DFT results

α-cristobalite SiO2(101) with 4.9 single silanols per nm², N atom (in C4H13N2OSn; bonded to 2 C and Sn; one of 2 alike) of the adsorbed product of the step O-Sn(NMe2)3* + H2O → O-Sn(NMe2)2(OH)* + HNMe2 (earlier: Sn(NMe2)4 binds at O-H and loses NMe2 as HNMe2), coverage 0.61 per nm²
functional: r²SCAN ΔSCF on r²SCAN+rVV10 geometries
remark: not checked against measurements; the product may have lower forms
core-level N 1s binding-energy shift (relative to N bonded to 2 C and Sn in gaseous Sn(NMe2)4): 0.79 eV
initial-state part of the N 1s shift (relative to N bonded to 2 C and Sn in gaseous Sn(NMe2)4): 1.27 eV
final-state (screening) part of the N 1s shift (relative to N bonded to 2 C and Sn in gaseous Sn(NMe2)4): -0.48 eV

3L MoSe₂ (AbA CaC AbA), notation starts at the bottom, capitals mark anions, charge added by symmetric dual gating, carriers thermalized at 300 K, structure kept fixed
functional: DFT (LDA)
remark: not checked against measurements
share of the carriers on layer 1 from the bottom with 1×10¹³ electrons per cm²: 0.24
share of the carriers on layer 2 from the bottom with 1×10¹³ electrons per cm²: 0.52
share of the carriers on layer 3 from the bottom with 1×10¹³ electrons per cm²: 0.24
share of the carriers on layer 1 from the bottom with 3×10¹³ electrons per cm²: 0.26
share of the carriers on layer 2 from the bottom with 3×10¹³ electrons per cm²: 0.49
share of the carriers on layer 3 from the bottom with 3×10¹³ electrons per cm²: 0.26

free pair of neutral aluminum and ruthenium atoms, lowest electronic state found, head-on collision, vs. center-of-mass energy
functional: scalar-relativistic ωB97M-V
remark: not checked against measurements
distance of closest approach (at 1000 eV): 0.515 Å
distance of closest approach (at 3000 eV): 0.3449 Å

gas-phase reaction Bi(NEt2)3 + NH3 → Bi(NH2)(NEt2)2 + HNEt2
functional: PBE0-D3(BJ)
remark: not checked against measurements
reaction enthalpy at 298 K: 3.2 kJ/mol
reaction entropy at 298 K and 1 bar: 50 J/(mol K)

OH-terminated amorphous Al₂O₃ (7.2 OH nm⁻²), reaction O-H* + Ru(EtCp)2 → O-Ru(EtCp)* + EtCpH (Ru(EtCp)2 = bis(ethylcyclopentadienyl)ruthenium) at a full inhibitor layer of bis(dimethylamino)dimethylsilane (bound by SiMe2(NMe2)2 + H* → SiC4H12N* + C2H7N; 1.8 per nm²), cell footprint 1.11 nm², gas pressure set to 10 Pa
functional: transition-state theory on optB88-vdW//r²SCAN+rVV10
remark: not checked against measurements; one patch of a glass that a learned potential made; the slab has a lower form; with estimated vibrations
log10 of the net rate per site in s⁻¹, ignoring competing reactions (150 °C): -30.3
log10 of the net rate per site in s⁻¹, ignoring competing reactions (250 °C): -25.0
log10 of the net rate per site in s⁻¹, ignoring competing reactions (350 °C): -21.4

Ni(EtCp)2 adsorbed on bare Cu(111), coverage 0.67 per nm², reacted: split into NiC7H9 (on Cu) and C7H9 (on Cu), 5 Ni-C bonds opened
functional: vdW-DF2
remark: the same calculation in r2SCAN+rVV10 missed its lab check; other products may be lower
reactive adsorption energy from the gas (negative if exothermic): -1.38 eV

Mo(CO)₆ on fluorinated m-ZrO₂(1̄11), surface F density 18.0 × 10¹⁴ cm⁻², coverage 0.75 × 10¹⁴ cm⁻², molecular state
functional: r²SCAN+rVV10
remark: the surface is metastable, as it has a lower form; a bond of the surface opens
net Bader charge on the adsorbate: 0.05 e
vacuum level shift on adsorption: -0.49 eV

wz-GaN with a cation-site La concentration of 8.33%, (0001) growth plane, 0% biaxial strain, one quasi-random Ga₄₄La₄N₄₈ simulation cell, free of domain walls
functional: DFT-r2SCAN
remark: not checked against measurements
elastic constant C11: 302 GPa
elastic constant C12: 127 GPa
elastic constant C13: 101 GPa
elastic constant C33: 333 GPa
elastic constant C44: 80 GPa

β-Si₃N₄, Ag_Si, spin state with total moment 2 μB for defect charge -1 and 1 μB for defect charge -2
functional: DD-r²SCAN
mass-weighted displacement ΔQ between the charge states (-1/-2): 1.44 amu^½ Å
largest displacement of an atom between the charge states (-1/-2): 0.10 Å

amorphous In-Ga-Zn oxide (In:Ga:Zn = 2:2:1), In atom (with a share of the trapped electrons; neighbours O at 2.19, 2.28, 2.39 and 2.47 Å; nearest metal In at 2.80 Å; 2.52 Å from the defect) at interstitial H (charge -1; as a hydroxyl; nearest metals Zn at 2.2 Å, In at 2.5 Å, In at 2.6 Å, Ga at 2.7 Å and Zn at 2.7 Å)
functional: DFT-r2SCAN
remark: a learned potential made the glass; metals trap two of the electrons, and in HSE06 such forms are almost never as stable as charge +1; includes a lasting rearrangement of the glass
gain of s electrons in the atom's sphere (relative to the same atom without the defect): 0.25

cyclo[C(CH₂CH₃)(O)CCCHCH](ads) on Ru(101̄5)
functional: optB88-vdW//rev-vdW-DF2
remark: the same calculation in rev-vdW-DF2 missed its lab check
formation energy (against CH4(g), H2O(g) and H2(g)): 5.97 eV

Ag on Ru's site in amorphous Ru80P20, mean over sites
functional: DFT-r2SCAN
remark: not checked against measurements; a learned potential made the glass
substitution energy (against bulk Ag and bulk Ru): 1.21 eV

wz-AlN with a cation-site La concentration of 25%, fully relaxed, single Al₃₆La₁₂N₄₈ SQS
functional: DFT-HSE06
remark: the same calculation in r2SCAN+rVV10 missed its lab check
optical permittivity perpendicular to c: 5.26
optical permittivity along c: 5.31

interstitial H₂ molecule in a-InGaZnO of composition In:Ga:Zn = 1:4:1, vs. gas-phase H₂, Fermi level set to the CB edge
functional: HISS
remark: a learned potential made the glass; not checked against measurements
standard deviation over sites beside voids of the formation energy (charge 0, where H2 stays whole): 0.08 eV

Mg-doped polar orthorhombic ZrO₂ (Pca2₁) with Mg on 3.12% of cation sites and charge-compensating vacancies on 1.56% of O sites, (001) film, 0% biaxial strain, Zr₃₁MgO₆₃ SQS cell, single domain, axis 1 = long axis, axis 3 ∥ P (fluorite reference)
functional: DFT (LDA)
remark: not checked against measurements
piezoelectric constant d33,f of a clamped film (along its normal): -4.29 pm/V

CaPdSn (space group Pnma), r2SCAN structure, axes b < a < c
functional: DFT-r2SCAN
product ρλ of resistivity and mean free path (constant mean free path, along a): 29.4 ×10⁻¹⁶ Ω m²
product ρλ of resistivity and mean free path (constant mean free path, along b): 17.3 ×10⁻¹⁶ Ω m²
product ρλ of resistivity and mean free path (constant mean free path, along c): 17.4 ×10⁻¹⁶ Ω m²
product ρλ of resistivity and mean free path (constant mean free path, from the conductivity's mean over directions): 20.1 ×10⁻¹⁶ Ω m²

OBO* dissociation to BO* + O* at the (211) surface of iridium
functional: rev-vdW-DF2
remark: the barrier may be too low, as DFT didn't follow the whole path
O-B distance in the transition state (breaking bond): 2.29 Å
magnitude of the transition state's imaginary frequency (rigid slab): 150 cm-1
net Bader charge on the adsorbate in the transition state: -0.83 e
zero-point correction to the forward barrier: -0.05 eV

gaseous SeH(OiPr)⁻, doublet, anion of: hydrido(isopropoxo)selenium
functional: ωB97X-D3(BJ)
Hirshfeld charge on the Se atom: -0.41 e
Hirshfeld charge on the lone H on the central Se: -0.01 e
Hirshfeld charge on the isopropoxo ligand: -0.58 e
Hirshfeld spin population on the Se atom: 0.58
Hirshfeld spin population on the lone H on the central Se: 0.01
Hirshfeld spin population on the isopropoxo ligand: 0.40

the aqueous cleavage of the Hf-O bond of Hf(OH)3-OHf(OH)3 (a cluster model of HfO2) by F⁻, no further explicit waters, etchant at 1 mol/L, a path on which the metal first binds the new group
functional: ωB97M-V/C-PCM//B3LYP-D4
remark: this method missed its lab check; includes the metal's uptake of water; the metal may hold too few waters; with so few waters the separated reactants lie too high, so the etchant seems too reactive; forms with a further bridge, which can be much lower, were left out
Gibbs energy of the reactant complex relative to the separated reactants (25 °C): -53.9 kJ/mol
Gibbs energy of the first transition state relative to the separated reactants (Hf-F forms, 25 °C): -36.2 kJ/mol
Gibbs energy of the first intermediate relative to the separated reactants (with the bond whole and a new group other than water on the metal, 25 °C): -133.4 kJ/mol
Gibbs energy of the second transition state relative to the separated reactants (H transfer, 25 °C): -10.5 kJ/mol
Gibbs energy of the second intermediate relative to the separated reactants (with the bond whole and a new group other than water on the metal, 25 °C): -65.1 kJ/mol
Gibbs energy of the third transition state relative to the separated reactants (Hf-O breaks, 25 °C): 0.7 kJ/mol

unimolecular decomposition SbOBr⁻ → Br⁻ + SbO in vacuum
functional: ωB97M-V//ωB97X-D3(BJ)
remark: not checked against measurements
dissociation energy at 0 K: 1.58 eV

gas-phase dissociative electron attachment e⁻ + Ru(allyl)2 → Ru(allyl) + allyl⁻
functional: PBE0-D3(BJ)//ωB97X-D3(BJ)
remark: not checked against measurements; a ground state's spin is unsure
thermochemical threshold energy at 0 K: 2.66 eV

Si, In_Si-In_Si associate, charge -1, spin 1/2, about D3d symmetry, nucleus: Si with 4 Si at 2.34 to 2.37 Å, 3.71 Å from the atom with the most spin, mean of 6 alike
functional: r²SCAN on HSE06 geometries
net spin on the atom (in its Voronoi cell): 0.026 electrons

reaction Ru(tmm)(CO)* → Ru(tmm)* + CO* on Al-terminated RuAl(100), tmm: trimethylenemethane
functional: harmonic transition-state theory on RPBE//rev-vdW-DF2
log10 of the forward rate constant in s⁻¹ (200 °C): -4.4
log10 of the forward rate constant in s⁻¹ (300 °C): -1.4
log10 of the forward rate constant in s⁻¹ (400 °C): 0.7
log10 of the backward rate constant in s⁻¹ (300 °C, per site at unit coverages): 7.9

4H-SiC (space group P63mc), interstitial Fe, net spin 2 μB at charge 0 and 1 μB at charge -1
functional: DD-r²SCAN
remark: from an extrapolated curve; such barriers missed their lab check, and real ones can be far lower
classical capture barrier from the configuration-coordinate curves (electron capture at charge 0): 0.05 eV